When GaAl2B2As5 in Imm2, orthorhombic is calculated with GGA-PBEsol, the shear modulus (Hill average) is 55.44 GPa, the Young's modulus (Hill average) is 138.1 GPa, the Poisson's ratio (Hill average) is 0.245, the Vickers hardness (empirical estimate) is 8.372 GPa and the longitudinal speed of sound in a polycrystal is 5.978 km/s.